[r2SCAN meta-GGA] As2 Bi1 Ge1 In3 Sn1 in R3m, (11-20) surface plane: ionization energy = 4.60 eV
[r2SCAN meta-GGA] Al1 Mo3 N5 in P21: density = 6.98 g/cm³, energy above competing phases = 36 meV/atom, cohesive energy = 5.70 eV/atom, states at Fermi level = 0.04 per eV per atom
[r²SCAN+U+rVV10] Mn2 O11 Si4 in P-1: volume = 13.6 Å³/atom
[HSE06 hybrid DFT] Br6 Ca1 Cl6 Cr3 Cs1 Rb3 in P1: calculated least direct gap = 2.94 eV